{"compound": "V2MoFe", "space_group": "Fm-3m", "method": "OFR2", "average DOS within approximately ±0.2 eV of the Fermi level [states/eV per atom]": 0.455}
{"compound": "hexagonal InNi₆Zn", "space_group": "P6̄m2", "system": "no spin", "method": "r2SCAN", "average DOS within approximately ±0.2 eV of the Fermi level [states/eV per atom]": 1.577, "relative energy E_rel (FM-initialized state taken as zero) [meV per Ni atom]": 34.90}
{"compound": "ZrTl6", "space_group": "Fm-3m", "method": "WC", "remark": "doubtful", "average DOS within approximately ±0.2 eV of the Fermi level [states/eV per atom]": 0.497}
{"compound": "tetragonal HgPbTe₃Zn", "space_group": "I4mm", "system": "at 3 GPa", "method": "HSE06", "average DOS within approximately ±0.2 eV of the Fermi level [states/eV per atom]": 0.347}
{"compound": "orthorhombic Ge₂PbSi", "space_group": "Amm2", "system": "+1.6% uniaxial strain along [100], other dimensions held", "method": "HSE06", "average DOS within approximately ±0.2 eV of the Fermi level [states/eV per atom]": 0.038}
{"compound": "trigonal PtRu₂", "space_group": "P3̄m1", "system": "at 20 GPa", "method": "LDA", "average DOS within approximately ±0.2 eV of the Fermi level [states/eV per atom]": 1.372, "near-E_F spin polarization [%]": -0.99, "highest spin moment of any atom [Bohr magnetons]": 0.984}
{"compound": "MnCo2", "space_group": "Fd-3m", "method": "r2SCAN", "average DOS within approximately ±0.2 eV of the Fermi level [states/eV per atom]": 0.836, "near-E_F spin polarization [%]": -66.17, "isotropic shear modulus μ (Hill approximation) [GPa]": 37.50, "modulus of elasticity (Hill average) [GPa]": 104.6, "stiffness matrix element C11 [GPa]": 185.8, "stiffness matrix element C12 [GPa]": 155.2}
{"compound": "Ni7Mg", "space_group": "Fm-3m", "method": "PBEsol", "average DOS within approximately ±0.2 eV of the Fermi level [states/eV per atom]": 1.263, "near-E_F spin polarization [%]": -63.29, "isotropic shear modulus μ (Hill approximation) [GPa]": 87.21, "modulus of elasticity (Hill average) [GPa]": 226.8, "stiffness matrix element C11 [GPa]": 253.1, "stiffness matrix element C12 [GPa]": 157.8}
{"compound": "orthorhombic FeMnNi₅Pt", "space_group": "Amm2", "method": "HSE06", "average DOS within approximately ±0.2 eV of the Fermi level [states/eV per atom]": 0.168, "near-E_F spin polarization [%]": 19.03, "highest spin moment of any atom [Bohr magnetons]": 4.020}
{"compound": "hexagonal GeNi₃SiTi", "space_group": "P6̄m2", "system": "at 4 GPa", "method": "vdW-DF2", "average DOS within approximately ±0.2 eV of the Fermi level [states/eV per atom]": 0.762}
{"compound": "rhombohedral BGaZr₂", "space_group": "R3̄m", "system": "+0.5% biaxial strain in the (11-20) plane", "method": "HSE06", "average DOS within approximately ±0.2 eV of the Fermi level [states/eV per atom]": 0.405, "average Fermi velocity [10⁵ m/s]": 5.138}
{"compound": "MoCr4Al", "space_group": "F-43m", "system": "+1.5% uniaxial strain along [110]", "method": "MS1", "average DOS within approximately ±0.2 eV of the Fermi level [states/eV per atom]": 0.521, "strain-induced change in total energy [meV per atom]": 2.304, "applied uniaxial stress (σ > 0 for tension) [GPa]": 3.918}